Simulation summary

Crystal, Space group, Case, Theory, Remark, Result
LaH3, Fm-3m, -1% uniaxial strain along [110], MACE-MPA-0 (machine-learned potential), -, lowest optical-branch frequency at the BZ center (negative for an imaginary mode) 375.0 cm^-1
Ba4Nb2O9, P63/m, +1.6% biaxial strain in the (0001) plane, GGA-PBEsol, -, cell volume per atom 17.7 Å³ per atom
niobium selenide NbSe2, -, "isolated sheet, under an in-plane biaxial strain of -1.2%", GGA-PBEsol, without LO-TO splitting, highest optical phonon frequency at Γ 303 cm^-1
zirconium chromium nitride ZrCrN2, "P4/mmm, #123", -, DFT-LDA, -, DOS within ~0.2 eV of E_F 0.392 states/eV per atom; avg. Fermi velocity v_F 5.340 10⁵ m/s; spin polarization ratio near the Fermi energy 10.26 %; max. atomic spin moment m_s 2.491 μ_B